First-principles data

compound & space group & case & functional & substitution energy E_sub [eV] \\
\hline
Fe₃Al & Fm-3m & ruthenium substitutional on aluminum, substituted fraction x = 1/8 & PET-OMat-S (machine-learned potential) & 1.09 \\
V₂O₃F₃ & P1 & molybdenum substitutional on vanadium (site 1 of 4), substituted fraction x = 1/12 & HSE06 hybrid DFT & 1.40 \\